Q: What does DFT-LDA give for CoNi₂Al (P4/mmm)?
A: The element-resolved orbital moment for the most magnetic element is 0.061 μ_B.

Task: estimate the r²SCAN result for MnNiSi (P63/mmc) (at 3 GPa) (remark: doubtful).
Answer: element-resolved orbital moment for the most magnetic element 0.004 μ_B

Q: What does DFT-LDA give for Mn2CrSi (I4/mmm) (remark: doubtful)?
A: The element-resolved orbital moment for the most magnetic element is 0.005 μ_B, the isotropic Poisson ratio (VRH) is 0.387, the longitudinal wave velocity of the polycrystalline aggregate is 6.735 km s⁻¹, the polycrystalline transverse sound velocity is 2.893 km s⁻¹ and the Debye characteristic temperature from elastic data is 443.4 K.

Q: What does GGA-PBEsol give for TaMn₂Ga (P4/mmm) ((001) plane strained biaxially by +1.2%)?
A: The element-resolved orbital moment for the most magnetic element is 0.038 μ_B, the strain energy per atom is 3.263 meV per atom and the average in-plane stress (tensile positive) is 2.831 GPa.

Q: What does DFT-LDA give for CoPd (R-3m) (at 12 GPa)?
A: The element-resolved orbital moment for the most magnetic element is 0.106 μ_B.

Q: What does DFT-LDA give for α′-CoFe?
A: The element-resolved orbital moment for the most magnetic element is 0.053 μ_B.

Q: What does WC give for Co₃Pd (P6̄m2)?
A: The element-resolved orbital moment for the most magnetic element is 0.100 μ_B.

Task: estimate the r²SCAN result for CoIr4Zn (P4/mmm) (on the lattice of CoPt4Zn) (remark: doubtful).
Answer: element-resolved orbital moment for the most magnetic element 0.083 μ_B

Q: What does DFT-LDA give for CoNiAgCu (Pmm2) (+0.5% strain applied along the [001] axis)?
A: The element-resolved orbital moment for the most magnetic element is 0.112 μ_B, the strain energy per atom is 0.145 meV per atom and the stress along the uniaxial loading direction (positive for tension) is 0.916 GPa.

Task: estimate the GGA-PBEsol result for InMnRh₂ (P4/mmm).
Answer: element-resolved orbital moment for the most magnetic element 0.026 μ_B

Task: estimate the GGA-PBEsol result for RbMnSe₂ (I4̄m2).
Answer: element-resolved orbital moment for the most magnetic element 0.040 μ_B

Task: estimate the GGA-PBEsol result for PtNi2 (P-3m1) (on the lattice of CoNi2).
Answer: element-resolved orbital moment for the most magnetic element 0.038 μ_B

Task: estimate the DFT-LDA result for Fe₂Co₂Al (R3̄m).
Answer: element-resolved orbital moment for the most magnetic element 0.048 μ_B, isotropic Poisson ratio (VRH) 0.291, longitudinal wave velocity of the polycrystalline aggregate 6.727 km s⁻¹, polycrystalline transverse sound velocity 3.653 km s⁻¹ and Debye characteristic temperature from elastic data 549.9 K

Task: estimate the GGA-PBEsol result for Fe3Pd (Cmmm).
Answer: element-resolved orbital moment for the most magnetic element 0.061 μ_B

Q: What does GGA-PBEsol give for Fe₃Co (Cmmm)?
A: The element-resolved orbital moment for the most magnetic element is 0.048 μ_B.

Task: estimate the SOGGA11 result for NbNiCo₂ (P4/mmm).
Answer: element-resolved orbital moment for the most magnetic element 0.015 μ_B

Q: What does GGA-PBEsol give for VMnFeGa (F4̄3m) ([111] axis strained by +3.6%, remaining dimensions unchanged)?
A: The element-resolved orbital moment for the most magnetic element is 0.027 μ_B, the strain energy per atom is 17.46 meV per atom and the stress along the uniaxial loading direction (positive for tension) is 13.00 GPa.

Task: estimate the DFT-LDA result for ordered MnAl₀.₅Ga₀.₅ (P4/mmm) (keeping the Mn₂CuGa lattice).
Answer: element-resolved orbital moment for the most magnetic element 0.031 μ_B